Within r2SCAN+U with independent particles and HSE06's gap, spinel Ni2GeO4 (gap: HSE06, wavelength: 589, thickness: 500) is found to have an absorption coefficient at 589 nm of 0.00 per μm, a theoretical maximum solar cell efficiency for a film 500 nm thick of 0.0 %, a high-frequency dielectric constant ε∞ in the independent-particle approximation of 3.94 and an Abbe number of 33.7. CdZnGe2P4 (I-4) was studied in HSE06, where its E_f equals -0.21 eV atom⁻¹. tetragonal La1 Mn1 Si1 (P4/nmm) was studied in PBEsol, where its compression modulus equals 59 GPa. TaNb3Ni2 (Fmm2) was studied in r2SCAN, where its E_f equals -0.19 eV atom⁻¹. cubic C1 Sn1 Ti3 (Pm-3m) was studied in r2SCAN, where its E_f equals -0.65 eV atom⁻¹. The (101) facet of tetragonal H5 K2 Ni1 (P4/mmm) (non-spin-polarized) was studied in r2SCAN, where its ionisation energy equals 2.99 eV. rhombohedral Co3 Fe1 Ni3 (R3) was studied in r2SCAN, where its average volume per atom equals 10.8 Å³ per atom. CaNi4As3 (Pnma) was studied in r2SCAN, where its density ρ equals 6.70 g/cm3, its formation energy ΔEcp relative to the most competing phases equals 27 meV per atom, its cohesive energy (E_coh) equals 4.20 eV atom⁻¹ and its total DOS at the Fermi energy equals 0.62 per eV per atom.